Relaxed structures from a DFT study of interstitial N near the interface of SiO2 on Si3N4

They can include metastable forms and reference structures, such as a clean host or a free molecule. Learned potentials proposed many of the starting structures, and made any amorphous part.

A periodic cell (H11N82O75Si97, charge +3), relaxed in r2SCAN:
265
Lattice="11.3 0 0 0 11.3 0 0.0291 0.0511 25.4063" pbc="T T T"
O 6.308 10.125 0.14
Si 6.886 8.61 0.229
N 1.805 6.457 0.339
Si 3.219 9.717 0.331
O 10.519 10.566 0.289
O 8.999 5.878 0.391
N 10.716 7.855 0.431
Si 9.654 2.236 0.653
O 4.993 5.919 0.809
N 4.195 8.349 0.823
O 11.095 2.941 0.934
N 1.679 9.256 0.889
Si 1.165 2.007 1.05
Si 6.119 4.788 1.072
N 3.785 11.131 1.112
N 8.312 3.07 1.246
Si 3.487 3.81 1.327
Si 5.519 10.897 1.279
Si 10.026 6.6 1.404
N 6.267 1.026 1.606
O 2.56 2.526 1.691
N 5.097 3.5 1.73
N 9.28 0.851 1.817
N 6.656 7.959 1.836
Si 10.637 11.1 1.847
Si 7.783 1.571 2.035
N 11.226 5.507 2.002
Si 1.552 6.123 1.959
N 0.676 0.873 2.214
N 2.739 4.955 2.342
N 7.117 5.258 2.427
Si 5.047 8.393 2.368
Si 1.313 9.184 2.58
Si 5.533 2.143 2.722
Si 8.047 3.863 2.743
N 5.214 10.034 2.805
Si 7.419 6.893 2.923
N 9.164 7.067 2.931
H 10.274 9.043 2.927
N 10.986 9.762 2.851
Si 3.77 11.011 2.9
N 1.498 7.535 3.075
N 7.105 2.525 3.389
Si 10.994 4.62 3.441
H 3.689 6.82 3.45
N 2.393 10.173 3.518
N 4.324 1.253 3.646
N 9.481 3.881 3.704
N 4.445 7.447 3.69
H 9.691 1.547 3.847
Si 0.709 1.697 3.818
N 0.882 3.43 3.752
Si 2.396 4.236 3.85
N 10.459 1.319 4.457
Si 9.7 6.735 4.562
N 6.872 7.231 4.615
N 2.442 5.665 4.738
N 11.189 5.991 4.66
Si 1.371 6.918 4.714
N 1.953 1.142 4.906
N 3.438 3.513 5.005
Si 3.53 1.848 5.106
Si 1.895 10.714 5.088
H 7.4 2.394 5.183
Si 5.253 7.132 5.164
N 8.551 5.522 5.294
Si 9.048 3.895 5.397
N 0.33 10.393 5.667
Si 10.283 0.297 5.754
N 8.04 2.657 5.947
N 9.276 7.791 5.869
Si 3.307 4.966 5.97
Si 7.828 6.837 6.008
N 4.871 5.641 6.055
N 1.86 7.707 6.204
N 3.083 10.147 6.234
H 10.925 4.894 6.269
N 8.918 10.687 6.276
H 5.557 10.627 6.455
N 10.229 4.22 6.591
N 5.073 8.226 6.553
N 4.188 1.522 6.686
Si 3.349 8.532 6.777
Si 9.308 9.102 6.916
Si 4.286 11.126 6.986
N 10.75 0.871 7.271
N 2.269 5.179 7.372
Si 0.372 10.649 7.365
Si 7.444 2.481 7.545
Si 5.794 5.259 7.479
N 7.009 6.548 7.455
N 6.052 3.538 7.656
Si 1.82 6.809 7.733
N 7.705 9.165 7.76
Si 7.979 10.905 7.754
N 6.792 0.868 7.929
Si 6.348 8.135 7.904
N 10.761 9.316 7.961
Si 4.655 2.545 8.091
N 1.629 0.224 8.153
Si 10.209 3.827 8.249
N 0.541 3.193 8.258
N 3.174 7.704 8.317
Si 0.517 1.503 8.39
N 8.905 2.741 8.491
Si 1.949 4.087 8.637
N 4.211 10.845 8.711
N 3.232 3.079 8.871
N 4.887 5.545 8.878
N 0.583 6.973 8.932
N 8.883 11.201 9.19
Si 5.652 0.378 9.257
Si 0.238 8.626 9.308
Si 2.595 10.986 9.448
N 10.177 4.922 9.548
Si 4.293 7.027 9.467
N 5.612 8.157 9.487
Si 9.383 1.51 9.603
H 5.235 4.981 9.647
N 5.081 1.871 9.712
N 1.7 9.553 9.87
N 11.082 1.319 9.952
H 9.319 4.929 10.083
N 1.672 4.833 10.163
Si 0.223 5.77 10.196
N 6.473 10.656 10.297
Si 3.557 2.316 10.43
N 2.398 1.014 10.677
Si 8.048 11.201 10.692
N 10.895 8.712 10.889
Si 5.857 9.16 10.872
N 8.417 1.611 10.986
N 3.822 6.52 11.041
H 8.77 7.095 11.024
Si 0.636 0.895 11.382
Si 2.899 5.039 11.358
Si 1.163 9.234 11.481
N 3.667 3.509 11.701
N 11.136 6.28 11.819
Si 9.942 7.577 11.767
O 7.035 8.77 11.947
N 4.448 9.205 11.918
N 8.7 10.789 12.24
Si 3.747 7.666 12.334
N 0.927 10.707 12.272
N 2.013 8.034 12.416
Si 9.064 1.208 12.506
N 10.771 1.64 12.579
O 2.189 5.428 12.773
O 5.624 4.783 12.904
Si 1.117 6.629 12.928
Si 7.423 9.979 13.016
N 6.07 11.103 13.034
Si 4.542 3.59 13.245
N 9.611 8.197 13.321
Si 4.596 10.278 13.332
H 10.18 9.017 13.515
O 3.234 11.14 13.54
O 5.392 2.282 13.605
O 8.026 1.67 13.685
N 4.643 7.078 13.755
Si 1.668 10.785 13.811
Si 6.011 5.994 13.912
O 7.454 6.792 13.908
Si 6.489 1.182 13.975
Si 0.107 1.957 14.116
O 1.197 3.139 14.134
O 0.803 6.883 14.51
Si 8.411 7.984 14.527
O 0.891 0.623 14.62
O 3.6 3.851 14.58
O 1.434 9.454 14.678
N 7.568 9.484 14.655
N 4.845 9.575 14.911
O 10.245 2.276 15.17
Si 4.511 7.946 15.249
O 6.176 5.186 15.32
Si 2.245 3.386 15.362
Si 1.509 8.031 15.42
O 6.374 0.561 15.485
Si 6.29 10.219 15.646
O 3.025 7.671 15.821
O 9.127 7.83 15.964
O 2.459 1.967 16.167
O 5.605 7.419 16.347
O 1.499 4.411 16.424
Si 6.324 5.991 16.713
Si 10.212 2.07 16.767
O 10.521 5.859 16.804
O 0.804 8.242 16.875
O 8.757 1.531 17.139
O 0.097 1.084 17.228
Si 9.298 6.825 17.214
Si 1.7 1.029 17.277
O 7.828 6.133 17.308
O 6.199 9.961 17.253
O 1.912 10.677 17.289
Si 0.19 4.708 17.381
O 10.51 3.443 17.53
O 5.493 5.154 17.778
Si 1.045 9.463 17.881
O 4.73 2.789 18.343
Si 8 1.784 18.537
O 7.328 3.259 18.55
O 9.685 7.538 18.636
O 10.984 9.814 18.638
Si 5.859 10.778 18.616
O 4.386 0.154 18.688
O 6.845 0.717 18.733
O 2.293 1.603 18.665
Si 5.851 3.899 18.717
O 0.598 5.119 18.885
Si 3.858 1.644 19.081
N 2.145 8.846 19.394
Si 9.944 8.878 19.51
O 9.077 1.481 19.698
O 8.531 9.57 19.792
O 2.587 9.864 19.858
O 6.01 9.856 19.951
O 5.8 4.554 20.192
O 3.881 6.489 20.237
Si 0.723 4.914 20.478
O 3.933 2.073 20.635
O 1.859 3.792 20.7
Si 2.589 7.32 20.693
O 1.302 6.403 20.945
Si 7.345 9.846 20.881
O 10.695 8.78 20.957
Si 4.912 5.52 21.113
Si 8.979 0.981 21.235
O 10.651 4.512 21.278
Si 3.143 3.191 21.488
O 7.679 11.318 21.513
O 10.267 0.063 21.596
O 2.962 8.329 21.874
O 8.954 2.393 22.033
O 4.012 4.482 21.971
O 5.826 6.477 22.003
O 7.253 8.698 22.022
Si 10.876 9.959 22.099
O 1.174 10.223 22.311
Si 10.038 3.525 22.46
O 2.651 2.407 22.786
Si 6.829 7.382 22.887
O 11.281 2.653 22.994
Si 2.207 9.199 23.015
O 8.123 6.489 23.298
O 10.166 9.428 23.449
Si 1.41 2.903 23.662
O 9.342 4.308 23.707
O 1.464 4.589 23.73
O 1.262 8.156 23.813
O 3.681 6.519 24.002
O 3.232 9.841 24.092
Si 8.341 5.347 24.441
N 6.114 7.762 24.4
Si 2.543 5.474 24.573
H 9.575 1.771 24.7
O 1.517 1.856 24.902
O 6.918 4.763 25.017
Si 9.971 9.247 25.043
Si 4.703 7.147 25.131
O 3.361 4.214 25.187
O 8.45 8.875 25.308
Si 1.076 7.975 25.399

A periodic cell (H11N82O75Si97, net moment 1 μB), relaxed in r2SCAN:
265
Lattice="11.3 0 0 0 11.3 0 0.0291 0.0511 25.4063" pbc="T T T"
O 6.294 10.159 0.144
Si 6.867 8.639 0.243
N 1.781 6.475 0.335
Si 3.202 9.755 0.314
O 10.495 10.596 0.312
O 8.92 5.961 0.413
N 10.709 7.868 0.408
Si 9.61 2.247 0.679
O 4.944 5.963 0.845
N 4.178 8.392 0.813
O 11.082 2.919 0.89
N 1.662 9.278 0.872
Si 1.152 1.996 1.061
Si 6.066 4.834 1.142
N 3.765 11.166 1.099
N 8.3 3.108 1.3
Si 3.451 3.828 1.342
Si 5.5 10.929 1.287
Si 9.99 6.641 1.415
N 6.25 1.062 1.618
O 2.539 2.536 1.701
N 9.242 0.865 1.83
N 5.055 3.533 1.769
N 6.626 7.981 1.831
Si 10.599 11.125 1.881
N 11.178 5.51 1.986
Si 1.502 6.138 1.955
Si 7.762 1.608 2.082
N 0.658 0.876 2.222
N 2.682 4.967 2.336
Si 5.024 8.429 2.373
N 7.085 5.297 2.464
Si 1.29 9.196 2.569
Si 5.504 2.167 2.741
Si 8.022 3.905 2.808
N 10.964 9.768 2.847
N 5.201 10.067 2.804
N 9.145 7.13 2.911
Si 3.748 11.025 2.89
Si 7.39 6.945 2.962
H 10.253 9.052 2.955
N 1.459 7.546 3.067
N 7.064 2.558 3.421
Si 10.965 4.619 3.446
H 3.628 6.882 3.459
N 2.373 10.183 3.505
N 4.296 1.266 3.641
N 0.859 3.428 3.742
N 9.48 3.851 3.736
N 4.399 7.491 3.684
Si 0.691 1.696 3.831
Si 2.363 4.246 3.854
H 9.704 1.859 4.09
N 10.448 1.279 4.445
Si 9.654 6.721 4.542
N 11.156 5.994 4.635
N 6.823 7.395 4.591
N 2.413 5.675 4.731
Si 1.335 6.922 4.719
N 1.942 1.14 4.904
N 3.417 3.524 4.993
Si 3.508 1.861 5.105
N 8.432 5.554 5.119
Si 1.882 10.711 5.09
H 7.417 2.455 5.204
Si 5.237 7.211 5.156
Si 9.027 4.02 5.458
N 0.317 10.397 5.661
Si 10.273 0.299 5.771
Si 7.782 6.845 5.929
N 9.269 7.771 5.859
N 8.071 2.7 5.959
Si 3.304 4.989 5.958
N 4.866 5.663 6.014
N 1.838 7.702 6.209
N 3.07 10.137 6.222
N 8.912 10.67 6.263
H 10.854 4.994 6.374
H 5.558 10.67 6.381
N 5.056 8.273 6.554
N 4.178 1.524 6.67
N 10.171 4.3 6.657
Si 3.344 8.519 6.792
Si 9.292 9.077 6.899
Si 4.29 11.119 6.944
N 10.733 0.846 7.301
N 2.27 5.167 7.366
Si 5.791 5.265 7.428
N 6.999 6.55 7.403
Si 0.355 10.632 7.368
Si 7.471 2.481 7.546
N 6.065 3.537 7.636
Si 1.816 6.789 7.736
N 7.69 9.156 7.745
Si 7.978 10.891 7.736
N 6.796 0.862 7.902
Si 6.322 8.132 7.852
N 10.758 9.283 7.951
N 1.634 0.2 8.131
Si 4.676 2.541 8.065
Si 10.25 3.789 8.247
N 0.583 3.151 8.268
N 3.157 7.682 8.318
Si 0.532 1.486 8.397
N 8.925 2.708 8.51
Si 1.956 4.056 8.622
N 4.223 10.829 8.673
N 4.894 5.532 8.843
N 3.263 3.076 8.852
N 0.575 6.943 8.942
Si 5.665 0.36 9.218
N 8.879 11.162 9.174
Si 0.238 8.601 9.299
Si 4.29 7.008 9.433
Si 2.604 10.957 9.415
N 5.607 8.141 9.458
Si 9.407 1.456 9.59
N 10.22 4.845 9.599
H 5.262 4.973 9.604
N 5.103 1.851 9.684
N 1.7 9.54 9.857
N 11.094 1.255 9.961
H 9.367 4.826 10.139
N 1.709 4.819 10.161
Si 0.245 5.73 10.208
N 6.466 10.637 10.282
Si 3.577 2.293 10.387
N 2.426 0.987 10.651
Si 8.053 11.162 10.66
Si 5.855 9.135 10.834
N 10.911 8.684 10.892
N 8.438 1.56 10.988
N 3.862 6.497 11.027
H 8.801 7.051 11.05
Si 2.933 5.022 11.341
Si 0.669 0.845 11.357
Si 1.189 9.203 11.458
N 3.727 3.495 11.653
N 11.169 6.246 11.845
Si 9.981 7.542 11.773
O 7.023 8.719 11.921
N 4.452 9.193 11.9
N 8.71 10.714 12.203
Si 3.771 7.644 12.307
N 0.984 10.667 12.271
N 2.042 7.999 12.389
Si 9.104 1.12 12.481
N 10.789 1.548 12.576
O 2.237 5.398 12.777
O 5.699 4.778 12.858
Si 1.162 6.605 12.935
Si 7.432 9.922 12.983
N 6.099 11.06 13.015
Si 4.647 3.547 13.146
N 9.636 8.176 13.326
Si 4.609 10.266 13.303
O 5.547 2.267 13.467
H 10.199 9.002 13.507
O 3.277 11.179 13.528
O 8.119 1.564 13.715
N 4.68 7.059 13.732
Si 1.723 10.744 13.802
Si 6.557 1.131 13.937
O 1.377 2.897 13.941
Si 6.044 5.979 13.888
O 7.493 6.766 13.909
Si 0.161 1.849 14.087
O 3.733 3.704 14.507
O 0.858 6.891 14.516
Si 8.434 7.974 14.527
N 7.568 9.459 14.638
O 0.855 0.489 14.65
O 1.62 9.409 14.67
N 4.843 9.556 14.883
O 10.398 2.338 15.183
Si 2.348 3.234 15.207
Si 4.544 7.92 15.228
O 6.191 5.162 15.297
O 6.379 0.546 15.456
Si 1.579 8.014 15.461
Si 6.279 10.201 15.621
O 3.091 7.591 15.841
O 1.599 4.433 16.035
O 9.133 7.844 15.973
O 2.442 1.883 16.157
O 5.691 7.423 16.292
O 10.509 5.809 16.668
Si 6.371 5.983 16.679
Si 10.37 2.118 16.786
O 0.855 8.248 16.878
Si 0.394 4.782 17.075
O 0.102 0.966 17.228
O 8.853 1.798 17.168
Si 9.342 6.804 17.187
O 6.144 9.974 17.231
Si 1.714 0.911 17.304
O 7.879 6.087 17.268
O 10.916 3.441 17.501
O 1.996 10.589 17.466
O 5.519 5.194 17.761
Si 1.228 9.277 18.095
O 4.713 2.843 18.326
Si 8.028 1.866 18.546
N 1.149 5.438 18.51
O 6.94 0.713 18.596
O 2.285 1.619 18.647
O 9.707 7.518 18.61
Si 5.881 10.821 18.597
O 7.288 3.302 18.655
Si 5.81 3.961 18.746
O 11.089 9.735 18.696
O 4.439 0.239 18.764
Si 3.836 1.711 19.081
O 2.056 8.436 19.237
O 0.021 5.28 19.326
Si 9.999 8.851 19.511
O 9.071 1.547 19.733
O 8.57 9.555 19.764
O 6.06 9.889 19.919
O 5.689 4.635 20.2
O 3.825 6.608 20.217
Si 2.509 7.519 20.519
O 3.849 2.219 20.612
O 1.689 3.883 20.81
Si 0.627 5.104 20.854
Si 7.387 9.835 20.852
O 10.636 8.759 21.02
Si 4.795 5.637 21.096
O 1.355 6.527 21.148
Si 8.977 1.004 21.255
Si 3.042 3.296 21.496
O 7.685 11.32 21.49
O 10.254 0.077 21.596
O 10.583 4.682 21.673
O 2.939 8.534 21.726
O 3.906 4.588 21.966
O 5.766 6.533 22.002
O 7.274 8.69 22.002
O 8.939 2.399 22.091
Si 10.851 9.967 22.116
O 1.122 10.289 22.364
Si 9.976 3.519 22.655
O 2.616 2.444 22.779
Si 6.804 7.388 22.885
Si 2.205 9.247 22.965
O 11.236 2.632 23.119
O 8.061 6.429 23.295
O 10.132 9.461 23.473
Si 1.4 2.901 23.709
O 1.444 4.591 23.761
O 1.295 8.171 23.782
O 9.231 4.222 23.905
O 3.673 6.542 24.012
O 3.221 9.875 24.072
N 6.106 7.785 24.403
Si 8.255 5.357 24.513
Si 2.535 5.497 24.582
H 9.48 1.762 24.739
O 1.563 1.839 24.923
O 6.834 4.783 25.075
Si 4.687 7.181 25.145
Si 9.955 9.277 25.066
O 3.353 4.232 25.195
O 8.433 8.905 25.327
Si 1.07 8 25.369

A periodic cell (H11N82O75Si97, charge +1), relaxed in r2SCAN:
265
Lattice="11.3 0 0 0 11.3 0 0.0291 0.0511 25.4063" pbc="T T T"
O 6.29 10.158 0.145
Si 6.866 8.641 0.245
N 1.775 6.475 0.33
Si 3.2 9.757 0.319
O 10.495 10.6 0.314
O 8.915 5.964 0.42
N 10.706 7.87 0.409
Si 9.612 2.246 0.679
O 4.937 5.96 0.842
N 4.176 8.391 0.814
O 11.08 2.925 0.894
N 1.66 9.279 0.872
Si 1.149 2 1.069
Si 6.06 4.833 1.141
N 3.762 11.167 1.104
N 8.297 3.106 1.29
Si 3.446 3.829 1.344
Si 5.496 10.929 1.287
Si 9.99 6.644 1.418
N 6.245 1.062 1.616
O 2.536 2.539 1.711
N 9.241 0.868 1.833
N 5.051 3.533 1.767
N 6.625 7.981 1.834
Si 10.598 11.126 1.883
N 11.177 5.515 1.987
Si 1.502 6.141 1.954
Si 7.757 1.606 2.075
N 0.654 0.88 2.227
N 2.682 4.971 2.337
Si 5.022 8.429 2.374
N 7.081 5.295 2.466
Si 1.288 9.198 2.57
Si 5.501 2.166 2.74
Si 8.018 3.901 2.795
N 10.963 9.77 2.85
N 5.199 10.066 2.807
N 9.142 7.123 2.921
Si 3.747 11.026 2.894
Si 7.389 6.942 2.958
H 10.251 9.054 2.958
N 1.46 7.548 3.067
N 7.063 2.557 3.415
Si 10.962 4.626 3.445
H 3.631 6.876 3.457
N 2.37 10.185 3.507
N 4.294 1.267 3.644
N 0.854 3.434 3.745
N 9.471 3.864 3.73
N 4.403 7.485 3.685
Si 0.687 1.702 3.834
Si 2.361 4.25 3.854
H 9.686 1.82 4.056
N 10.444 1.289 4.45
N 11.158 5.998 4.639
Si 9.659 6.73 4.552
N 6.827 7.366 4.6
N 2.414 5.679 4.733
Si 1.337 6.927 4.717
N 1.937 1.145 4.907
N 3.413 3.526 4.995
Si 3.506 1.862 5.106
Si 1.878 10.716 5.09
H 7.404 2.447 5.203
N 8.454 5.554 5.166
Si 5.233 7.195 5.158
Si 9.026 3.995 5.446
N 0.313 10.399 5.663
Si 10.269 0.301 5.771
N 9.266 7.781 5.865
N 8.059 2.693 5.957
Si 3.298 4.987 5.961
N 4.861 5.662 6.024
Si 7.787 6.851 5.952
N 1.835 7.707 6.208
N 3.068 10.142 6.222
H 10.884 4.95 6.343
N 8.908 10.676 6.266
H 5.553 10.66 6.393
N 10.19 4.269 6.637
N 5.051 8.264 6.555
N 4.176 1.526 6.671
Si 3.336 8.527 6.788
Si 9.291 9.087 6.906
Si 4.285 11.123 6.95
N 10.732 0.853 7.297
N 2.263 5.172 7.367
Si 5.786 5.266 7.44
N 6.994 6.554 7.418
Si 0.354 10.638 7.368
Si 7.461 2.484 7.548
N 6.059 3.541 7.64
Si 1.809 6.796 7.735
N 7.686 9.162 7.748
Si 7.972 10.898 7.738
N 6.79 0.866 7.906
Si 6.322 8.136 7.866
N 10.754 9.292 7.955
N 1.63 0.206 8.135
Si 4.669 2.543 8.068
Si 10.238 3.798 8.249
N 0.571 3.162 8.272
N 3.155 7.688 8.316
Si 0.527 1.491 8.395
N 8.917 2.717 8.508
Si 1.951 4.066 8.627
N 4.218 10.832 8.678
N 3.253 3.078 8.852
N 4.885 5.537 8.85
N 0.573 6.952 8.944
Si 5.659 0.365 9.224
N 8.876 11.171 9.173
Si 0.234 8.608 9.303
Si 4.285 7.014 9.44
Si 2.6 10.963 9.42
N 5.601 8.147 9.465
Si 9.4 1.466 9.591
N 10.207 4.866 9.587
H 5.249 4.976 9.614
N 5.095 1.856 9.687
N 1.698 9.543 9.86
N 11.09 1.267 9.959
H 9.352 4.851 10.126
N 1.699 4.823 10.165
Si 0.238 5.74 10.209
N 6.463 10.642 10.284
Si 3.57 2.299 10.391
N 2.42 0.993 10.655
Si 8.048 11.168 10.661
Si 5.849 9.143 10.841
N 10.907 8.69 10.896
N 8.431 1.568 10.987
N 3.85 6.505 11.031
H 8.792 7.063 11.062
Si 2.925 5.028 11.344
Si 0.665 0.85 11.356
Si 1.185 9.207 11.463
N 3.723 3.504 11.653
N 11.162 6.252 11.847
Si 9.975 7.552 11.781
O 7.016 8.727 11.929
N 4.445 9.202 11.904
N 8.705 10.721 12.203
Si 3.765 7.653 12.313
N 0.978 10.672 12.273
N 2.035 8.006 12.398
Si 9.096 1.127 12.481
N 10.783 1.552 12.572
O 2.228 5.401 12.781
O 5.697 4.792 12.858
Si 1.155 6.61 12.937
Si 7.424 9.935 12.985
N 6.091 11.072 13.017
Si 4.647 3.559 13.143
N 9.64 8.183 13.339
Si 4.603 10.276 13.308
O 5.542 2.279 13.469
H 10.2 9.014 13.513
O 3.268 11.185 13.536
O 8.114 1.572 13.715
N 4.678 7.068 13.735
Si 1.716 10.747 13.805
Si 6.551 1.143 13.94
O 1.366 2.899 13.942
Si 6.045 5.991 13.89
O 7.493 6.781 13.923
Si 0.152 1.846 14.082
O 3.727 3.714 14.506
O 0.856 6.888 14.523
Si 8.43 7.994 14.532
N 7.564 9.477 14.639
O 0.847 0.493 14.656
O 1.605 9.414 14.678
N 4.839 9.567 14.888
O 10.383 2.331 15.175
Si 2.351 3.225 15.196
Si 4.543 7.93 15.231
O 6.191 5.169 15.298
O 6.371 0.56 15.46
Si 1.578 8.017 15.461
Si 6.276 10.215 15.624
O 3.089 7.597 15.843
O 1.583 4.423 16.034
O 9.121 7.881 15.99
O 2.443 1.887 16.157
O 5.687 7.431 16.298
O 10.507 5.852 16.663
Si 6.363 5.991 16.679
Si 10.338 2.095 16.772
O 0.86 8.238 16.887
Si 0.333 4.761 16.998
O 0.105 0.99 17.241
O 8.832 1.751 17.163
Si 9.323 6.836 17.194
O 6.15 9.983 17.234
Si 1.716 0.919 17.308
O 7.874 6.1 17.274
O 10.83 3.459 17.469
O 1.989 10.595 17.47
O 5.515 5.196 17.759
Si 1.227 9.281 18.094
O 4.715 2.842 18.332
Si 8.018 1.859 18.547
N 1.08 5.339 18.518
O 6.921 0.718 18.629
O 2.288 1.632 18.649
O 7.294 3.305 18.636
O 9.732 7.496 18.633
Si 5.874 10.816 18.604
Si 5.815 3.962 18.74
O 11.087 9.732 18.696
O 4.428 0.229 18.762
Si 3.842 1.706 19.083
O 2.056 8.427 19.234
O 0.086 5.177 19.34
Si 10 8.853 19.522
O 9.07 1.558 19.731
O 8.566 9.544 19.759
O 6.055 9.88 19.923
O 5.698 4.637 20.195
O 3.811 6.591 20.234
Si 2.524 7.54 20.527
O 3.864 2.205 20.618
O 1.727 3.894 20.837
Si 7.386 9.832 20.853
Si 0.669 5.097 20.962
O 10.64 8.763 21.026
Si 4.811 5.633 21.101
O 1.334 6.552 21.127
Si 8.977 1.005 21.251
Si 3.085 3.28 21.521
O 7.688 11.318 21.483
O 10.257 0.081 21.59
O 10.586 4.681 21.681
O 2.944 8.545 21.733
O 3.942 4.574 21.983
O 5.774 6.543 21.996
O 7.284 8.692 22.008
O 8.942 2.398 22.094
Si 10.852 9.975 22.122
O 1.124 10.298 22.366
Si 9.973 3.508 22.673
O 2.633 2.433 22.795
Si 6.811 7.392 22.889
Si 2.205 9.26 22.974
O 11.251 2.638 23.113
O 8.065 6.427 23.296
O 10.132 9.469 23.475
Si 1.413 2.903 23.714
O 1.458 4.603 23.722
O 1.296 8.175 23.781
O 9.236 4.225 23.914
O 3.675 6.543 24.009
O 3.222 9.883 24.077
N 6.108 7.784 24.406
Si 8.253 5.359 24.52
Si 2.535 5.503 24.579
H 9.49 1.759 24.739
O 1.562 1.847 24.931
O 6.832 4.785 25.076
Si 4.687 7.183 25.145
Si 9.953 9.282 25.068
O 3.33 4.227 25.196
O 8.432 8.908 25.329
Si 1.067 8.003 25.369
